Simulation summary

Crystal, Space group, measured, Functional, Result
rhombohedral Zr4N4SCl2, R-3m, -, r2SCAN+D4, density 4.90 g/cm³
rhombohedral ScZr2B4C, R-3m, -, r²SCAN, density 5.37 g/cm³; energy above competing phases 35 meV/atom; cohesive energy 6.93 eV/atom; states at Fermi level 0.19 per eV per atom
rhombohedral AgCu3O2 (silver copper oxide), R-3m, -, r2SCAN+U, density 6.49 g/cm³; energy above competing phases 59 meV/atom
Pb10Hf3Sn7O30, R3, -, r2SCAN+rVV10, density 9.55 g/cm³; energy above competing phases 26 meV/atom
orthorhombic InSbS, Pbam, -, r2SCAN+rVV10, density 5.21 g/cm³; energy above competing phases 25 meV/atom; cohesive energy 3.30 eV/atom
tetragonal LaSnTe (lanthanum tin telluride), P4/nmm, -, r2SCAN+rVV10, density 6.79 g/cm³; energy above competing phases 49 meV/atom; cohesive energy 4.67 eV/atom; states at Fermi level 0.59 per eV per atom
TlYS2, R-3m, -, r2SCAN+rVV10, density 5.75 g/cm³; energy above competing phases -40 meV/atom; cohesive energy 4.94 eV/atom
cubic Y6Al2CH, Fm-3m, -, r²SCAN, density 4.45 g/cm³; energy above competing phases 61 meV/atom; cohesive energy 4.61 eV/atom; states at Fermi level 0.59 per eV per atom
triclinic CH3NH3Na2InSi(BF4)2F6, P1, -, r²SCAN, density 2.35 g/cm³; energy above competing phases 48 meV/atom; cohesive energy 4.46 eV/atom
CsRu2P2, I4/mmm, -, r²SCAN, density 5.74 g/cm³; energy above competing phases -94 meV/atom; cohesive energy 4.75 eV/atom; states at Fermi level 0.45 per eV per atom
monoclinic Y5Bi2O6F9, Cm, -, r²SCAN, density 6.27 g/cm³; energy above competing phases 17 meV/atom; cohesive energy 5.89 eV/atom
tetragonal FeAuO2 (iron gold oxide), P41212, -, r2SCAN+U, density 7.49 g/cm³; energy above competing phases 193 meV/atom
Cs4BaSr3Sb3AsO12, R3, -, r²SCAN, density 4.46 g/cm³; energy above competing phases 81 meV/atom; cohesive energy 4.36 eV/atom
BaLa2MnS5, I4/mcm, -, r²SCAN, density 4.71 g/cm³; energy above competing phases -16 meV/atom; cohesive energy 5.32 eV/atom
rhombohedral LiBeP (lithium beryllium phosphide), R3m, "LiBeP (anti-PbFCl type, P4/nmm): density 1.98 g/cm³", r2SCAN+rVV10, density 2.07 g/cm³; energy above competing phases 75 meV/atom; cohesive energy 3.61 eV/atom
cubic PbIn8O8 (lead indium oxide), Fm-3m, -, PBEsol, density 6.86 g/cm³; energy above competing phases 187 meV/atom; states at Fermi level 0.44 per eV per atom
monoclinic Mg5SnO4(BO3)2, P2/m, -, r²SCAN, density 3.93 g/cm³; energy above competing phases 46 meV/atom; cohesive energy 5.63 eV/atom
orthorhombic Mg2ZnF6 (magnesium zinc fluoride), Pnnm, -, r²SCAN, density 3.80 g/cm³; energy above competing phases 2 meV/atom; cohesive energy 4.55 eV/atom
LiSrPbReO6, R3, -, r²SCAN, density 7.81 g/cm³; energy above competing phases 16 meV/atom; cohesive energy 5.17 eV/atom
hexagonal BaBe3O4 (barium beryllium oxide), P-62c, -, r²SCAN, density 4.39 g/cm³; energy above competing phases 9 meV/atom; cohesive energy 6.04 eV/atom
monoclinic Ca2CuNi2V3O12, C2/c, -, r2SCAN+U, density 4.27 g/cm³; energy above competing phases 17 meV/atom
MgZnGe3Te5, R3m, -, r2SCAN+rVV10, density 5.48 g/cm³; energy above competing phases 57 meV/atom; cohesive energy 3.10 eV/atom
orthorhombic CrO2 (chromium oxide), Pbcn, "CrO2 (P42/mnm): cohesive energy 5.16 eV per atom; CrO2 (tetragonal, P42/mnm): density 4.89 g/cm³ (298 K)", r2SCAN+rVV10, density 5.04 g/cm³; energy above competing phases 34 meV/atom; cohesive energy 5.36 eV/atom; states at Fermi level 0.22 per eV per atom
NbSiB, Pmmm, -, r²SCAN, density 6.20 g/cm³; energy above competing phases 26 meV/atom; states at Fermi level 0.16 per eV per atom
orthorhombic K2OsO4 (potassium osmium oxide), Amm2, -, r2SCAN+rVV10, density 5.07 g/cm³; energy above competing phases -19 meV/atom; cohesive energy 4.72 eV/atom
half-Heusler TaIrGe, -, -, r2SCAN+rVV10, density 13.93 g/cm³; energy above competing phases -156 meV/atom; cohesive energy 7.35 eV/atom
monoclinic AgAuO3 (silver gold oxide), C2, -, r2SCAN+rVV10, density 9.27 g/cm³; energy above competing phases 70 meV/atom; cohesive energy 3.24 eV/atom
half-Heusler MgPtSb, F-43m, -, r²SCAN, density 9.09 g/cm³; energy above competing phases -101 meV/atom; cohesive energy 4.10 eV/atom; states at Fermi level 0.40 per eV per atom
hexagonal Ni5Si3 (nickel silicide), P63/mcm, -, r²SCAN, density 7.05 g/cm³; energy above competing phases 38 meV/atom; cohesive energy 5.14 eV/atom; states at Fermi level 0.38 per eV per atom
tetragonal Sc2WO6 (scandium tungsten oxide), P42/mnm, -, r²SCAN, density 5.82 g/cm³; energy above competing phases 9 meV/atom; cohesive energy 6.87 eV/atom
monoclinic intermetallic Pd2Au3, C2/m, -, r²SCAN, density 16.24 g/cm³; energy above competing phases -3 meV/atom; cohesive energy 3.80 eV/atom; states at Fermi level 0.30 per eV per atom
tetragonal CrMoSiO6, P42nm, -, r2SCAN+U, density 5.26 g/cm³; energy above competing phases 70 meV/atom